We ran BLYP on ScGe$_{3}$O$_{6}$H$_{3}$ [R3m, no. 160] and found that its computed band gap is 2.03 eV.
We ran r²SCAN+SOC on CsTlTcFCl$_{5}$ [P4$_{2}$mc, no. 105] and found that its computed band gap is 0.00 eV.
When Zr$_{2}$Pt$_{2}$Te$_{3}$Se$_{5}$ [Pm, no. 6] (uniaxial [010] strain of -0.8%) is calculated with r²SCAN+rVV10, the computed band gap is 0.00 eV.
We ran HSE06 on Ti7Cr [I4/mmm] and found that its computed band gap is 0.00 eV.
We ran HSE06 on UGe2 [Cmmm] (+3% biaxial strain in the (100) plane) and found that its computed band gap is 0.00 eV. In the lab, unstrained UGe2 (orthorhombic, Cmmm) shows a band gap of 0 eV (a metal, no gap).
When Sn$_{3}$Ge [I$\bar{4}$2d, no. 122] is calculated with HSE06, the computed band gap is 0.00 eV.
We ran PBEsol+DMFT on V$_{2}$CrS$_{4}$Se$_{2}$ [P3m1, no. 156] (+0.75% (0001) biaxial strain) and found that its computed band gap is 0.00 eV.
When CFN [Pmmn] (at 1.5 GPa) is calculated with r²SCAN+D3(BJ), the computed band gap is 5.96 eV.